Calculated properties

## LiRuO₃ (Pnma), (100) slab, 10.3 Å thick film
r²SCAN+D3(BJ)-ATM results
E_vac − EF: 5.21 eV

## Ba₂SrPd (Immm), (010) slab, 12.1 Å thick film
r²SCAN+SOC results
E_vac − EF: 2.27 eV

## Zr₄CoPd (P4/mcc), (110) slab, 9.1 Å thick film
r²SCAN+rVV10 results
E_vac − EF: 3.36 eV

## Ti₂FeIr (P4/mmm), (110) slab, 8.4 Å thick film
GGA-PBEsol results
E_vac − EF: 4.50 eV

## Zr₃CP (Cmcm), (100) slab, 6.9 Å thick film
r²SCAN results
E_vac − EF: 3.24 eV

## Zr₅AlPb₂ (I4/mcm), (101) slab, 9.9 Å thick film
HSE results
E_vac − EF: 3.58 eV

## La, film with its surfaces parallel to the (0001) planes, ~15 Å thick, outermost La replaced by Ca
r²SCAN results
E_vac − EF: 3.18 eV

## AsP, neutral As vacancy (V_As) in a sheet, calculated in a cell of 32 atoms
vdW-DF3-opt2 results
remark: doubtful: a missing or small moment may come from starting with too little spin, or none
E_vac − EF: 5.68 eV

## YSc₅P₆ (C2/m), (010) slab, 11.3 Å thick film
GGA-PBEsol results
E_vac − EF: 4.29 eV

## Zr₃Ag₅ (P4/mmm), (110) slab, 11.8 Å thick film
HSE results
E_vac − EF: 4.17 eV

## Pd8SbP2 (C2/m), (100) surface, 3.5 Å film
v2-sregTM results
E_vac − EF: 4.66 eV

## NbSn₃S₈, Nb-site Zr (Zr_Nb) in a sheet, substitution level 1/4
rev-vdW-DF2 results
E_vac − EF: 6.08 eV

## Ca₂Pd₆Sb (C2/m), (100) slab, 19.0 Å thick film
r²SCAN-L results
E_vac − EF: 3.82 eV

## PtSnTe (Pca21), (100) surface, 13.0 Å film
optB88-vdW results
E_vac − EF: 4.63 eV

## RuPt₂Ni₂Al₅ (P4mm), (110) slab, 4.2 Å thick film
r²SCAN+rVV10 results
E_vac − EF: 4.95 eV

## Sc₅Co (C2/m), (100) slab, 15.2 Å thick film
r²SCAN results
E_vac − EF: 3.18 eV